At the rev-vdW-DF2 level, the H2 adsorbate on Mo(321) precovered with acetylacetonate (acac) at an areal density of 2.4 nm⁻² (1.67 nm² cell, acac: acetylacetonate) (remark: this method missed its lab check on clean surfaces; it may split as it lands; the clean surface's cell may differ in width) shows a change in adsorption energy from the clean surface (positive if weaker) of 0.07 eV. At the r2SCAN+rVV10//rev-vdW-DF2 level, nitrogen adatom on the Ru(0001) surface precovered with 1.3 hfac per nm² (1.59 nm² cell, hfac: hexafluoroacetylacetonate) (remark: the same calculation in rev-vdW-DF2 missed its lab check on clean surfaces; the clean surface's cell may differ in width) shows a change in adsorption energy from the clean surface (positive if weaker) of -0.04 eV. At the rev-vdW-DF2 level, Ir(acac)(CO)2 on Si-covered Ir(211) at 2.2 Si per nm² (1.82 nm² cell, acac: acetylacetonate) (remark: this method missed its lab check on clean surfaces; it binds differently on the clean surface) shows a change in adsorption energy from the clean surface (positive if weaker) of 0.98 eV.